Calculated properties

r2SCAN gives Al3RhZr3Ge2 [P-62m, No. 189] a permittivity at 633 nm (ε1) of 3.5 and a permittivity at 633 nm (ε2) of 23. r2SCAN predicts that SrIr6In6 [Immm] has a permittivity at 633 nm (ε1) of -2.3 and a permittivity at 633 nm (ε2) of 17. r2SCAN gives Ga4Ti5 [P63/mcm, No. 193] a permittivity at 633 nm (ε1) of -0.25 and a permittivity at 633 nm (ε2) of 18. r2SCAN predicts that Au2V2Nb [I4/mmm, No. 139] has a permittivity at 633 nm (ε1) of 6.3 and a permittivity at 633 nm (ε2) of 30. r2SCAN gives InAg2Ca3 [Cmmm, No. 65] a permittivity at 633 nm (ε1) of -7.5 and a permittivity at 633 nm (ε2) of 6.5. r2SCAN gives SnRh4Sc5 [P4/mmm, No. 123] a permittivity at 633 nm (ε1) of -3.6 and a permittivity at 633 nm (ε2) of 15. r2SCAN predicts that Al5Zn2Sc4 [P2/m, No. 10] has a permittivity at 633 nm (ε1) of -1.4 and a permittivity at 633 nm (ε2) of 17. r2SCAN predicts that ordered SrPd2As0.5P1.5 [P-4m2, No. 115] has a permittivity at 633 nm (ε1) of -7.5 and a permittivity at 633 nm (ε2) of 8.8. r2SCAN gives PdLaAsO [P4/nmm, No. 129] a permittivity at 633 nm (ε1) of 7.4 and a permittivity at 633 nm (ε2) of 0.72. r2SCAN gives AlCu2Y [P63/mmc, No. 194] a permittivity at 633 nm (ε1) of -3.4 and a permittivity at 633 nm (ε2) of 16. r2SCAN predicts that RhMg2Si2 [C2/m, No. 12] has a permittivity at 633 nm (ε1) of 0.20 and a permittivity at 633 nm (ε2) of 16. r2SCAN gives InMg3Ca4 [R-3m, No. 166] a permittivity at 633 nm (ε1) of -7.4 and a permittivity at 633 nm (ε2) of 14. r2SCAN gives MoSc6Sb2 [P-62m, No. 189] a permittivity at 633 nm (ε1) of -1.7 and a permittivity at 633 nm (ε2) of 19. r2SCAN predicts that AlHo2Si2 [Immm, No. 71] has a permittivity at 633 nm (ε1) of 6.0 and a permittivity at 633 nm (ε2) of 20. r2SCAN gives CaCoRuB2 [I-4m2] a permittivity at 633 nm (ε1) of 6.2 and a permittivity at 633 nm (ε2) of 11. r2SCAN predicts that Al3ZnSc2 [P63/mmc, No. 194] has a permittivity at 633 nm (ε1) of -0.45 and a permittivity at 633 nm (ε2) of 23.